{"formula": "zinc uranate", "sg": "Imma", "xc": "r²SCAN+rVV10", "static dielectric constant": 22.7}